Task: estimate the B3LYP-D4/C-PCM with 12 explicit outer waters result for Ce(H2PO4)2(H2O)7²⁺ (aq) (tricapped trigonal prismatic, singlet, ligand bound by 2 phosphoryl O, protonated at phosphoryl O ×4; ligand, in any protonation state: phosphate).
Answer: mean Ce–O_phosphoryl distance 2.218 Å, mean Ce–O(aqua) distance 2.547 Å, number of H-bonds donated by the solute to the outer waters 13 and number of hydrogen bonds accepted from outer-sphere water molecules 6